Simulation summary

When BiIn$_{4}$La$_{3}$O$_{12}$ (Pm) is calculated with DFT (r2SCAN), the mean distance from La to its 8 nearest neighbours is 2.613 Å and the mean distance from Bi to its 8 nearest neighbours is 2.660 Å.